r2SCAN gives V$_{2}$ScYGe$_{2}$ (P4/nmm, No. 129) a cell volume per atom of 19.1 Å3/atom.
r²SCAN+rVV10 gives Pt$_{2}$Se (P2$_{1}$2$_{1}$2$_{1}$, No. 19) (spin polarization neglected) a cell volume per atom of 18.5 Å3/atom.
r²SCAN+rVV10 gives Mg$_{3}$YAsP$_{2}$ (C2/m, No. 12) a cell volume per atom of 21.0 Å3/atom.
r2SCAN predicts that La$_{3}$BaO$_{3}$ (R3m, No. 160) has a cell volume per atom of 21.9 Å3/atom.
r2SCAN predicts that Ru$_{3}$Ge$_{7}$ (Im$\bar{3}$m, No. 229) has a cell volume per atom of 16.3 Å3/atom.
r²SCAN+U gives WCu$_{3}$O$_{5}$ (Aem2, No. 39) a cell volume per atom of 13.3 Å3/atom.
r2SCAN predicts that ZnCu$_{2}$GeS$_{4}$ (P$\bar{4}$2m, No. 111) has a cell volume per atom of 18.5 Å3/atom.
r2SCAN gives Cd$_{5}$Pb$_{2}$CaO$_{8}$ (I4/mmm, No. 139) a cell volume per atom of 14.3 Å3/atom.
r²SCAN+U predicts that CrAu$_{2}$PtO$_{6}$ (P2/m, No. 10) has a cell volume per atom of 12.0 Å3/atom.
r²SCAN+rVV10 gives Ag2Ta2Se5 (P-1) a cell volume per atom of 22.3 Å3/atom.
r2SCAN gives YLa$_{3}$O$_{6}$ (C2/m, No. 12) a cell volume per atom of 16.1 Å3/atom.
PBEsol gives Zr2Co2NiCuAl2 (R3m) a cell volume per atom of 13.9 Å3/atom.